{"formula": "niobium gold zinc carbide Nb4AuZnC2", "sg": "P-6m2", "case": "neutral Zn-site vacancy, simulation box of 32 atoms", "xc": "r²SCAN+rVV10+SOC", "density of states within about 0.4 eV of the Fermi level [states/eV per atom]": 0.503}
{"formula": "Au6Cu3Ga2 intermetallic", "sg": "P-1", "case": "(100) slab, slab thickness = 13.7 Å", "xc": "HSE06", "computed band gap [eV]": 0.00}
{"formula": "ordered Ga0.375Al0.625P", "sg": "Amm2", "case": "neutral P-site vacancy (site 6 of 6), simulation box of 32 atoms", "xc": "HSE06", "remark": "doubtful", "computed widest gap near the Fermi level [eV]": 1.232, "net spin moment of the cell [μB]": 1}
{"formula": "vanadium tungsten oxide VW4O12", "sg": "I4/mmm", "case": "neutral vanadium interstitial, pure-element reservoirs, 34-atom supercell", "xc": "PBEsol", "defect formation energy [eV]": 0.71}
{"formula": "scandium hafnium titanium nitride Sc3Hf3Ti2N8", "sg": "R-3m", "xc": "r2SCAN", "energy of formation [eV/atom]": -2.09}
{"formula": "silver zinc gallium oxide AgZn2GaO4", "sg": "I222", "xc": "GAM", "computed band gap [eV]": 0.55}
{"formula": "Ag3SeF2", "sg": "Immm", "case": "(010) slab, slab thickness = 7.7 Å", "xc": "HSE03+SOC", "remark": "doubtful", "work function [eV]": 5.30}
{"formula": "beryllium silver iodide BeAg2I4", "sg": "I-42m", "xc": "r2SCAN", "hole mass (harmonic mean over directions) [m_e]": 0.645}